r2SCAN meta-GGA run on interstitial H in amorphous Ga-Zn oxide (Ga:Zn = 1:2), 156-atom sample no. 7, Fermi level at the conduction band minimum, against ½H2 (remark: a learned potential made the glass; not checked against measurements; includes a lasting rearrangement of the glass) finished: formation energy at the most stable site (charge -1, as a hydroxyl beside two trapped electrons) = 0.25 eV
r²SCAN with HSE06 band edges run on ferroelectric orthorhombic ZrO2, Sr incorporated on the Zr sublattice (SrZr), in the growth that favours it most, with chemical potentials relative to the elements of -5.67 eV for Sr and -8.99 eV for Zr (remark: not checked against measurements) finished: formation energy with Fermi level at valence band top (charge 0) = 4.28 eV, formation energy with Fermi level at valence band top (charge -2) = 6.33 eV, formation energy with Fermi level in mid gap = 0.83 eV